DFT results

With DFT-r2SCAN, we obtain for the (110) surface of Ir2Ni5Ga in Fmmm (4.2 Å film) a total magnetic moment per atom of 0.7 μB/atom.

With PET-MAD-S 1.6 (machine-learned potential), we obtain for Mg<sub>2</sub>LaAs<sub>2</sub> in P-3m1, trigonal a formation energy from the elements of -1.1 eV per atom.

With DFT-r2SCAN, we obtain for the MgPtPdGe (110) surface in F-43m, cubic (6.6 Å film) a workfunction of 4.4 eV.

Calculations on Fe<sub>4</sub>CoSb<sub>4</sub> in I4/m, tetragonal with SOGGA yield a density of states within about 0.4 eV of the Fermi energy of 1.030 states/eV per atom, a degree of spin polarisation around E<sub>F</sub> of -32.41 % and a maximum local spin moment of 1.882 μ_B.